Computed values

With r2SCAN, we obtain for Bi substituting for Se in Ni3Se4O10Cl2 (C2/m) (1 in 8) (remark: not the ground state) an energy of substitution of 0.37 eV.
Calculations on Na substituting for Se (site 2 of 2) in epsilon-InSe (P-6m2) (1 in 16) with HSE06+D3(BJ) (remark: doubtful: it includes the strain energy of another functional's geometry) yield an energy of substitution of 1.76 eV.
With HSE06, we obtain for a vanadium atom occupying a Si lattice site in tantalum disilicide (TaSi$_{2}$) (P3$_{2}$12) (1 of 18 replaced) an energy of substitution of 1.33 eV.
Calculations on Ni substituting for Au in TiAu4 (C2/m) (1 in 24) with HSE06 yield an energy of substitution of -0.17 eV.
With HSE06, we obtain for Cu substituting for Hg in CsLiHgSe2 (Cmme) (1 in 6) (remark: doubtful: it includes the strain energy of another functional's geometry) an energy of substitution of 1.18 eV.
With LDA, we obtain for a Br atom occupying a Se lattice site (Br$_{\mathrm{Se}}$) in MgCdZn$_{2}$Se$_{4}$ (I$\bar{4}$2m) (1 of 16 replaced) (remark: doubtful: it includes the strain energy of another functional's geometry) an energy of substitution of 0.83 eV.
With r2SCAN, we obtain for Sc substituting for Ta in LaTaO4 (Cmc21) (1 in 4) an energy of substitution of 4.09 eV.
Calculations on Cd substituting for Ga in In2Ga2PAs3 (P-4m2) (1 in 8) with PBEsol yield an energy of substitution of 0.99 eV.